## Rh6CoNiAl8 (space group I4/mmm), -1.5% biaxial strain in the (001) plane
r2SCAN results
average volume per atom: 12.6 Å³ per atom

## Ba2Ca2PBiS (space group I4mm, no. 107)
MACE-MPA-0+D3(BJ) (machine-learned potential) results
formation energy per atom: -1.31 eV/atom

## AlMg2SbN4 (space group Pmn21, no. 31)
PBEsol results
hole effective mass (harmonic mean over directions): 1.394 m0

## Al6CrZr (space group P4/mmm, no. 123)
r2SCAN results
density of states within about 0.2 eV of the Fermi energy: 0.313 states/eV per atom
spin polarization around the Fermi energy: -33.23 %
maximum atom-resolved spin moment: 3.007 μ_B

## ScSeCl (space group Pmmn, no. 59)
HSE06+D3 results
bulk modulus B_0: 26 GPa

## HfTa4C3N (space group Cm)
r2SCAN results
a: 9.969 angstrom
b-axis lattice constant: 4.453 angstrom
cell parameter along the c axis: 7.046 angstrom
density: 14.28 g/cm³
average nearest-neighbor distance: 2.152 angstrom
interaxial angle β in the conventional cell: 134.9 degrees

## ZnPd3Sc2Si4 (space group P-4m2, no. 115)
PBEsol+SOC results
computed band gap: 0.00 eV

## Nb3Ta8 (space group C2/m, no. 12), at a pressure of 3 GPa
PBEsol results
computed band gap: 0.00 eV

## Al2LuCNO (space group R-3m, no. 166)
r2SCAN results
electron effective mass m*: 0.36 m0

## NiCoSc6 (space group Pmmm, no. 47)
PBEsol results
remark: doubtful
magnetic moment per atom: 0.08 μ_B/atom

## CoIrSi4 (space group P4/mmm)
PET-OMat-S (machine-learned potential) results
bulk modulus B_0: 168 GPa

## C6H4F8N2O6 (space group P-1, no. 2), [100] axis strained uniaxially by -0.5%
r²SCAN+D3(BJ) results
remark: doubtful
hole effective mass (harmonic mean over directions): 5.866 m0

## Ga4ZnCd3Sr2 (space group P-4m2, no. 115)
MVS results
remark: doubtful
density of states within about 0.2 eV of the Fermi energy: 0.322 states/eV per atom

## Hg2SnSiP4 (space group I-4), on the lattice of Hg2GeSiP4
AM05 results
computed band gap: 0.83 eV

## VHfSe3Te (space group Pm, no. 6), using the HfTaSe3Te cell parameters
HSE06 results
density of states within about 0.4 eV of the Fermi energy: 0.263 states/eV per atom
spin polarization around the Fermi energy: 41.80 %
maximum atom-resolved spin moment: 1.811 μ_B

## AlCoSc2Ge (space group C2/m, no. 12)
r²SCAN+rVV10 results
computed band gap: 0.00 eV

## Sc5P4S (space group I4/mmm, no. 139), at a pressure of 3 GPa
PET-OMAD-S (machine-learned potential) results
average volume per atom: 17.4 Å³ per atom

## Mn2MgO8 (space group P-3m1, no. 164)
LDA results
remark: doubtful: it includes the strain energy of another functional's geometry
formation energy per atom: -1.75 eV/atom

## SbNSe (space group P21/c), +2% biaxial strain in the (001) plane
HSE06+D3(BJ) results
computed band gap: 1.59 eV

## RuLaC2 (space group Amm2, no. 38)
PBEsol results
formation energy per atom: -0.18 eV/atom

## TiIn3C3 (space group P63/mmc), on the lattice of ScIn3C3
PBEsol results
density of states within about 0.4 eV of the Fermi energy: 0.423 states/eV per atom
spin polarization around the Fermi energy: 44.30 %
Hill shear modulus: 31.88 GPa
aggregate Young's modulus Y (VRH): 86.92 GPa
C11: 174.8 GPa
C12: 135.0 GPa

## tetragonal CaTiO3 (space group I4/mcm), +2.4% uniaxial strain along [100]
evGW@r²SCAN results
computed min. direct gap: 4.886 eV
experimental value: unstrained CaTiO3 (orthorhombic perovskite, Pnma): smallest direct gap = 3.5 eV (Gamma-Gamma, approximate)

## BiInZnTe (space group R3m, no. 160)
PET-OMAD-S (machine-learned potential) results
formation energy per atom: -0.11 eV/atom

## BaTiSe3 (space group P63/mmc)
optPBE-vdW results
formation energy per atom: -1.58 eV/atom